Calculated properties

- NbV<sub>4</sub>Zr [Cm, #8]: r²SCAN mean distance from the Nb site to its 16 nearest neighbours 3.013 Å